First-principles data

- 9R-BaRuO₃, +1.5% strain along the [1-100] axis, no transverse cell relaxation: PBEsol near-Fermi-level density of states (DOS, window half-width ≈ 0.4 eV) 0.597 states/eV per atom, energy relative to the unstrained structure 1.535 meV/atom, longitudinal stress in uniaxial tension (+) or compression (−) 2.715 GPa
- Fe₇Pt [Pmmm]: EAM (force field) (remark: without LO-TO splitting) ω_max(Γ) 322 cm-1
- W₃MoSe₄Te₄ [Cm], [100] axis strained uniaxially by +2%: rev-vdW-DF2 average volume per atom 23.7 Å3/atom
- IrCo₂PdGa₄ [C2/m], ordered variant in C2/m: r²SCAN average volume per atom 13.2 Å3/atom
- C₄H₆N₄O₃S₂ [P-1]: r2SCAN+D3(BJ) ΔHf -0.34 eV/atom
- NiAg2In3 [P3m1]: PBEsol average volume per atom 19.1 Å3/atom
- Mg3Zn3S2Se4 [P3m1]: PBEsol bulk modulus B 59 GPa
- S [P21/c]: HSE06+D3(BJ) computed Eg 3.31 eV; vs experiment: S (Fddd): band gap 2.5 eV